First-principles data

a shorted capacitor of tetragonal (P4mm) PbTiO3 (001) between Pt(001) electrodes (17 cation planes thick, ending in PbO, fcc Pt strained to fit the film, abrupt single-domain model, with Sr in place of all the outermost cations at its top interface, polarized toward the top interface) was studied in RPBE on r2SCAN+rVV10 geometries (remark: not checked against measurements; carriers spilled into the film in r2SCAN+rVV10, so barriers and fields reflect a pinned band edge, not the interface), where its shift of the top interface's electron barrier from the stoichiometric interface's equals -1.04 eV.
an MFM capacitor at V = 0 (film: Pca21 Hf0.5Zr0.5O2 (111), both electrodes: Ru (0001)) (6 cation planes thick, ordered alloy, hcp Ru strained to fit the film, abrupt single-domain model, polarization counted from cubic fluorite, with Y in place of all the outermost cations and 1/2 O removed for each outermost cation at its top interface, polarized away from the top interface) was studied in LDA on r2SCAN+rVV10 geometries (remark: not checked against measurements), where its shift of the top interface's electron barrier from the stoichiometric interface's equals 0.66 eV.
Within LDA on r2SCAN+rVV10 geometries, an MFM capacitor at V = 0 (film: Pca21 Hf0.5Zr0.5O2 (001), both electrodes: Mo (110)) (8 cation planes thick, ordered alloy, bcc Mo strained to fit the film, abrupt single-domain model, polarization counted from cubic fluorite, with 1/6 O removed for each outermost cation at its top interface, polarized away from the top interface) (remark: not checked against measurements) is found to have a shift of the top interface's electron barrier from the stoichiometric interface's of 0.06 eV.
a shorted capacitor of polar (Pca21) Hf0.5Zr0.5O2 (001) between W(110) electrodes (8 cation planes thick, ordered alloy, bcc W strained to fit the film, abrupt single-domain model, polarization counted from cubic fluorite, with Ta in place of all the outermost cations and 1/2 O added for each outermost cation at its top interface, polarized toward the top interface) was studied in r2SCAN+rVV10 (remark: not checked against measurements), where its shift of the top interface's electron barrier from the stoichiometric interface's equals -0.70 eV.
a wurtzite Al0.67Sc0.33N(0001) capacitor with short-circuited Al(111) electrodes (8 cation planes thick, ordered alloy with zigzag chains of the rarer cation, fcc Al strained to fit the film, abrupt single-domain model, with 1/3 N removed and 1/3 O added for each outermost cation at its top interface, polarized toward the top interface) was studied in r2SCAN+rVV10 (remark: not checked against measurements; an electrode reconstructed; an electrode reconstructed in the reference capacitor), where its shift of the top interface's electron barrier from the stoichiometric interface's equals -0.70 eV.
a shorted capacitor of polar (Pca21) Hf0.5Zr0.5O2 (001) between Ti-ended TiN(111) electrodes (8 cation planes thick, ordered alloy, rock-salt TiN strained to fit the film, abrupt single-domain model, polarization counted from cubic fluorite, with 1/6 O removed for each outermost cation at its top interface, polarized away from the top interface) was studied in LDA on r2SCAN+rVV10 geometries (remark: not checked against measurements; the film became distorted at an interface; the reference film became distorted at an interface), where its shift of the top interface's electron barrier from the stoichiometric interface's equals -0.04 eV.
a wurtzite Al0.67Sc0.33N(0001) capacitor with short-circuited Pt(111) electrodes (8 cation planes thick, ordered alloy with zigzag chains of the rarer cation, fcc Pt strained to fit the film, abrupt single-domain model, with Al in place of all the outermost cations at its top interface, polarized away from the top interface) was studied in RPBE on r2SCAN+rVV10 geometries (remark: not checked against measurements), where its shift of the top interface's electron barrier from the stoichiometric interface's equals 0.07 eV.
the TiN/Al0.67Sc0.33N/TiN stack in short circuit ((0001)-oriented wurtzite film, Ti-terminated (111) electrodes) (8 cation planes thick, ordered alloy with zigzag chains of the rarer cation, rock-salt TiN strained to fit the film, single domain, with 1/3 N added for each outermost cation at its top interface, polarized away from the top interface) was studied in RPBE on r2SCAN+rVV10 geometries (remark: not checked against measurements; the electrode is strained by up to 5.6%; an interface reacted; carriers spilled into the film in r2SCAN+rVV10, so barriers and fields reflect a pinned band edge, not the interface), where its shift of the top interface's electron barrier from the stoichiometric interface's equals -1.02 eV.